Computed values

| Formula | System | Theory | Remark | Result |
|---|---|---|---|---|
| amorphous indium gallium zinc oxide with an atomic ratio of In:Ga:Zn = 2:1:2 | O atom (bonded to 2 In and 1 Zn; 3.92 Å from the defect) at an O vacancy with one H 2.2 Å away (charge -1; as H on metal; the missing O was bonded to 1 In and 3 Zn; the metals nearest to the vacant site are Zn at 1.5 Å, In at 1.9 Å, Zn at 2.4 Å, Zn at 2.5 Å and Zn at 3.7 Å) | DFT-r2SCAN | such values missed their lab check; a learned potential made the glass; metals trap two of the electrons, and in HSE06 such forms are almost never as stable as charge +1 | quadrupole coupling C_Q of ¹⁷O 6.31 MHz; field-gradient asymmetry η 0.62 |
| β-Si$_{3}$N$_{4}$(0001) carrying 6.0 NH$_{2}$ and 6.0 NH per nm² and 5.3 nm⁻² of added HCl | one impact of a neutral 50 eV Ar atom, vertical incidence, aimed 0.1 Å from the highest Si, line passing 1.22 Å from an H at z = +4.1 Å and 0.33 Å from an H at z = +3.1 Å (z up from the top), slab 0 K | r2SCAN molecular dynamics | one trajectory, not a mean | greatest depth of the Ar (below the host's highest atom, negative above it) 0.66 Å; closest approach of the projectile to any Cl atom 2.07 Å; closest approach of the projectile to any H atom 1.52 Å; closest approach of the projectile to any N atom 1.68 Å; closest approach of the projectile to any Si atom 1.98 Å |
| AlN(10-10) passivated with one NH$_{2}$ group per top-layer Al and one H atom per top-layer N | reaction N-H* + N-Ti(NH2)3* → (N)2Ti(NH2)2* + NH3 (condensation; following N-H* + TiCl4 → N-TiCl3* + HCl and then N-TiCl3* + NH3 → N-TiCl2(NH2)* + HCl and then N-TiCl2(NH2)* + NH3 → N-TiCl(NH2)2* + HCl and then N-TiCl(NH2)2* + NH3 → N-Ti(NH2)3* + HCl; the grafted Ti is bonded to one NH and one NH2 of the surface), cell area 0.93 nm² | r2SCAN+rVV10 | - | H-N distance at the transition state (a bond that the reaction forms) 1.40 Å; N-H distance at the transition state (a bond that the reaction breaks) 1.28 Å; Ti-N distance at the transition state (a bond that the reaction breaks) 2.20 Å; lower bound on the transition state's imaginary frequency 1177 cm-1 |
| TiCl$_{3}$(hmds) + e⁻ → TiCl$_{3}$ + hmds⁻ DEA channel in the gas phase | hmds: bis(trimethylsilyl)amido | B2GP-PLYP-D3(BJ)//ωB97X-D3(BJ) | not checked against measurements | thermochemical threshold energy at 0 K 1.55 eV |
| vapor-phase protolysis RuOF$_{4}$ + HN(CH$_{3}$)$_{2}$ -> RuO(N(CH$_{3}$)$_{2}$)F$_{3}$ + HF | - | transition-state theory with Eckart tunneling on PBE0-D3(BJ)//ωB97X-D3(BJ) | the same calculation in ωB97M-V missed its lab check on rates; overstated, as the saddle lies below the reactants | log10 of the rate constant in cm³ molecule⁻¹ s⁻¹ (100 °C, high-pressure limit) -9.4; log10 of the rate constant in cm³ molecule⁻¹ s⁻¹ (200 °C, high-pressure limit) -9.4; log10 of the rate constant in cm³ molecule⁻¹ s⁻¹ (300 °C, high-pressure limit) -9.7; log10 of the rate constant in cm³ molecule⁻¹ s⁻¹ (400 °C, high-pressure limit) -10.2 |
| α-In$_{2}$Se$_{3}$-type single layer of AlGaSe$_{2}$Te whose five atomic planes run Se, Al, Te, Ga, Se from the bottom up | relaxed from a polar starting structure with the fourfold-coordinated metal at the bottom and the sixfold-coordinated one on top | DFT-PBEsol | not checked against measurements; the polar form is unstable; another form is lower than the polar one | lattice constant 3.815 Å |
| densified a-SiO$_{2}$ | reaction Si-O + HCl → Si-Cl + H-O of one molecule with one Si-O bond, single 1.65 Å bond picked for low TS energy, attacked Si 4-fold coordinated by O, leaving O 2-fold coordinated by Si, bond angle at that O 116° | r2SCAN+rVV10 | this method missed its lab check on reaction energies; the glass is a bond-switching model | free energy of reaction (each gas at 1 bar, 25 °C) 0.94 eV; free energy of reaction (each gas at 1 bar, 400 °C) 1.50 eV; free energy of reaction (each gas at 1 bar, 900 °C) 2.20 eV |
| zinc-blende GaAs | Sb$_\text{Ga}$ defect, charge state +1, 1 unpaired electron | r2SCAN + T-matrix | not checked against measurements; the defect's scattering is probably a little low; a charged defect's resonance can depend on the cell's size; leaves out scattering by the defect's spin or reorientation | lowest resonant phonon-scattering frequency (sharp or broad, from the scattering phase shifts) 1.4 THz |
| P21/c monoclinic phase of HfO$_{2}$ with Ce dopants occupying 12.5% of cation sites | film constrained in plane to the (111) net of the polar phase, biaxially strained by +2%, own lowest-energy orientation, alloy modeled by one Hf$_{28}$Ce$_{4}$O$_{64}$ SQS | r2SCAN+rVV10 | - | mean Bader charge of Ce 2.40 e |
| 4H-SiC(000-1), with one H on each top C atom | etch step (*Si)3CH + NF2(g) → (*Si)3C• + NHF2(g) (NF2• taking H), 0.98 nm² cell | r2SCAN+rVV10 | not checked against measurements; on the hexagonally stacked one of this polytype's two terraces; the product is barely a minimum | reaction energy (from the separated reactants to the adsorbed products, before desorption) 0.63 eV; desorption energy of the gaseous product 0.51 eV |
| B1 MgO | V$_\text{O}$–Sc$_\text{Mg}$, lowest-energy structure taken separately for each charge | DFT-r2SCAN | the supercell may bias an open shell's anisotropy; not checked against measurements | slope of the formation energy with tensile biaxial strain in the (001) plane (charge 0, minimum over orientations) -137 meV/%; slope of the formation energy with tensile biaxial strain in the (001) plane (charge 0, maximum over orientations) -69 meV/%; slope of the formation energy with tensile strain under uniaxial stress along [110] (charge 0, minimum over orientations) -65 meV/%; slope of the formation energy with tensile strain under uniaxial stress along [110] (charge 0, maximum over orientations) -33 meV/% |
| BaTiO$_{3}$ (perovskite, 8 f.u.) with 1 Mg-for-Ti and 2 Nb-for-Ti substitutions | minimum-energy arrangement among those tried, cell and ions relaxed to zero stress, Cm, pseudocubic directions a ≤ b ≤ c, single-domain state, fixed cell, 0 K | DFT-PBEsol | the same calculation in r2SCAN+rVV10 missed its lab check; the cell is polar, so this may be a frozen ferroelectric's response | permittivity between fields of ±1 MV/cm (along a) 99.3; polarization induced by 1 MV/cm (along a, in the stiffer sense) 6.50 μC/cm²; energy density stored at 1 MV/cm (along a, in the stiffer sense) 2.86 J/cm³; polarization induced by 1 MV/cm (along a, in the softer sense) 10.90 μC/cm²; energy density stored at 1 MV/cm (along a, in the softer sense) 4.97 J/cm³ |